DFT results

With PBEsol, we obtain for Ti$_{2}$VSi$_{3}$ in Amm2, orthorhombic a ΔE$_{f}$ of -0.6 eV per atom. Calculations on Pd$_{4}$Cd$_{2}$Ag$_{3}$ in Immm, orthorhombic with r2SCAN yield a ΔE$_{f}$ of -0.2 eV per atom. Calculations on TaPdNiTe$_{3}$ in P2$_{1}$/m, monoclinic with HSE06+D3(BJ) (remark: doubtful: it includes the strain energy of another functional's geometry) yield a ΔE$_{f}$ of -0.5 eV per atom. With r2SCAN, we obtain for TaWMo$_{2}$ in Immm, orthorhombic a ΔE$_{f}$ of -0.1 eV per atom. With PBEsol, we obtain for InGa7P6As2 in Cm a ΔE$_{f}$ of -0.3 eV per atom. With PBEsol, we obtain for Li8Rh4AlGa3 in P-43m a ΔE$_{f}$ of -0.5 eV per atom. With WC, we obtain for Y$_{3}$Rh$_{2}$PdIn$_{3}$ in P-62m, hexagonal (remark: doubtful: it includes the strain energy of another functional's geometry) a ΔE$_{f}$ of -0.8 eV per atom. With r²SCAN+rVV10, we obtain for Ba$_{2}$CaMg$_{3}$ in P4/mmm, tetragonal (remark: doubtful: it includes the strain energy of another functional's geometry) a ΔE$_{f}$ of -0.1 eV per atom. Calculations on ZrTiNi$_{2}$InSb in Fdd2, orthorhombic with HSE06 yield a ΔE$_{f}$ of -0.6 eV per atom. With HSE06, we obtain for SrO$_{3}$ in Aea2, orthorhombic a ΔE$_{f}$ of -1.4 eV per atom. Calculations on Ru$_{2}$RhCo$_{3}$ in P3m1, trigonal with MACE-MPA-0 (machine-learned potential) yield a ΔE$_{f}$ of 0.1 eV per atom. Calculations on Zr$_{4}$IrPt$_{3}$Ga$_{2}$Al$_{2}$ in Imm2, orthorhombic with SOGGA (remark: doubtful: it includes the strain energy of another functional's geometry) yield a ΔE$_{f}$ of -0.9 eV per atom. With PBEsol, we obtain for B4As3P in P-43m a ΔE$_{f}$ of -0.1 eV per atom. Calculations on Hf2CS in R3m with OFR2 (remark: doubtful: it includes the strain energy of another functional's geometry) yield a ΔE$_{f}$ of -1.5 eV per atom. Calculations on a sheet of MnNiS4 in C2/m (1 layer) with LDA (remark: doubtful: it includes the strain energy of another functional's geometry) yield a ΔE$_{f}$ of -0.4 eV per atom. With PBEsol, we obtain for Pt$_{5}$Zn$_{3}$ in Cmmm, orthorhombic a ΔE$_{f}$ of -0.4 eV per atom.